Computed values

HSE06 hybrid DFT gives the (001) surface plane of AgCaSr in C2/m (film 14.5 angstroms in thickness) a computed energy gap of 0.0 eV.
r2SCAN meta-GGA gives the (0001) surface plane of LuYO3 in R-3 (film 5.0 angstroms in thickness) a specific surface energy of 1.5 J/m².
r2SCAN meta-GGA predicts that the (0001) surface plane of Pt3Mn in P6_3/mmc (film 4.5 angstroms in thickness) (remark: doubtful) has a spin polarization near E_F of -4.33 %.
DFT (PBEsol) predicts that the Co_Y^{0} defect (next to 8 Ni) in Ni2CoY3 in P4/mmm (periodic cell with 24 atoms) has a density of states within about 0.4 eV of the Fermi energy of 0.836 states/eV per atom.
DFT (PBEsol) gives the (100) surface plane of In5Nb2 in P4/mbm (film 15.0 angstroms in thickness) a specific surface energy of 1.5 J/m².
rVV10 predicts that the V_Cu^{0} defect (5-fold site) in Cu3AgSr2P4 in P-4m2 (30-atom simulation cell, with respect to the elemental phases) (remark: doubtful: it includes the strain energy of another functional's geometry) has a defect formation enthalpy ΔH_f of 1.0 eV.
HSE06+D3 gives ordered Sn0.5Si0.25Ge0.25SSe in P1 a mixing energy relative to SnGeS2Se2 and SnSiS2Se2 in the Cm structure of 0.048 meV per atom.
DFT (PBEsol) predicts that the N_i^{0} defect in CuTi4Se8 in I-4m2 (periodic cell with 26 atoms) has a density of states within about 0.4 eV of the Fermi energy of 0.458 states/eV per atom.
DFT (PBEsol) gives the Cd_In defect in InRh2Si in P4/mmm (site fraction 1/8) an energy of substitution of -0.2 eV.
DFT (PBEsol) gives CuAgSr2O4 in P4/mmm an incompressibility of 113 GPa.
r2SCAN meta-GGA predicts that Al2BaS2Se2 in Cccm has an E_form of -1.6 eV/atom.
SevenNet-0 (machine-learned potential) predicts that TiTaNbMo6 in Fmm2 (remark: without LO-TO splitting) has a highest Γ-point phonon frequency of 193 cm-1.
PET-MAD-S 1.6 (machine-learned potential) predicts that the V_Al^{0} defect in Al3CuMg3Ge2 in P31m (27-atom simulation cell, with respect to the elemental phases) has a defect formation enthalpy ΔH_f of 0.8 eV.
HSE06 hybrid DFT predicts that a (100) film of Pt2Al (about 11 Å thick, with Au for the outermost Pt) has a computed energy gap of 0.0 eV.
HISS predicts that the (101) surface plane of MnTl2Cl2Br4 in I4/mmm (film 17.1 angstroms in thickness) has an IP of 7.6 eV.
vdW-DF2 predicts that Ru3NbTaTi in P4mm has a density of states within about 0.2 eV of the Fermi energy of 0.815 states/eV per atom.